{"compound": "gas-phase abstraction Ir(acac)(cod) + CH3 → Ir(CH3C(O)CHC(CH2)O)(cod) + CH4", "system": "acac: acetylacetonate, cod: 1,5-cyclooctadiene", "method": "transition-state theory with Eckart tunneling on ωB97M-V//ωB97X-D3(BJ)", "remark": "not checked against measurements", "log₁₀ reaction probability per collision (100 °C, high-pressure limit)": -8.6, "log₁₀ reaction probability per collision (200 °C, high-pressure limit)": -7.7, "log₁₀ reaction probability per collision (300 °C, high-pressure limit)": -7.1, "log₁₀ reaction probability per collision (400 °C, high-pressure limit)": -6.6}